Calculated properties

Calculations on cyclo[C(CH2CH3)(O)CHCHCHCH]* on Ru(10-15) with rev-vdW-DF2 yield a net adsorbate charge (Bader partitioning of the electron density) of -0.82 e, a work-function difference between the surface with and without the adsorbate, one adsorbate per 1.35 nm² of -0.58 eV and a highest adsorbate normal-mode frequency (harmonic approximation) of 3106 cm^-1.
With r²SCAN+rVV10, we obtain for Si(nPr)Cl3 adsorbed on bare Mo(110) (molecular adsorbate, areal density 0.89 nm⁻²) (remark: at best metastable, as a reacted form is lower in r2SCAN+rVV10) a Bader net charge on the adsorbed molecule or its fragments of -0.15 e and a Φ(with adsorbate) − Φ(without adsorbate) of -0.87 eV.
With r²SCAN+rVV10, we obtain for 3-hexyne adsorbed on amorphous SiO2 with 4.1 OH per nm² (molecular adsorbate, areal density 0.69 nm⁻²) (remark: one small patch, and a learned potential made the glass; the surface is metastable, as it has a lower form) a Bader net charge on the adsorbed molecule or its fragments of 0.08 e and an adsorbate-induced shift of the vacuum level of -0.22 eV.